Crystal, Space group, Functional, Remark, Energy relative to the composition-weighted average of NbPt2Al5 and TaPt2Al5 in their I4/mmm forms [meV per atom]
TaNbPt4Al10, "Cmmm, No. 65", r²SCAN, "doubtful: the cells may differ in a second way, such as a distortion that only some of them made, so their differences needn't come from the stated change", 6.153